Simulation summary

NiAl (space group Pm-3m), vacancy-mediated Cu diffusion, on the Al sublattice, in a pair with one Al vacancy; DFT (r2SCAN) (remark: not checked against measurements); solute–vacancy binding energy (positive = attractive): 0.08 eV
TiSi<sub>2</sub> (space group Fddd), vacancy-mediated Ge diffusion, occupying the Si lattice site, associated with a missing Si atom, lattice constants in the order c > b > a; RPBE on r2SCAN geometries (remark: not checked against measurements); solute–vacancy binding energy (positive = attractive): 0.15 eV
WC (space group P-6m2), vacancy-mediated Ru diffusion, on the C sublattice, in a pair with one C vacancy; PBEsol on r2SCAN geometries (remark: not checked against measurements; the host rearranges differently round the pair and the lone vacancy); solute–vacancy binding energy (positive = attractive): 1.30 eV
MoSi2 (space group I4/mmm), Ta migration by the vacancy mechanism, on Mo's site, paired with a vacancy of Mo; DFT (r2SCAN) (remark: not checked against measurements; may not be converged with the cell's size; a structure wasn't relaxed in its final electronic state); solute–vacancy binding energy (positive = attractive): 0.04 eV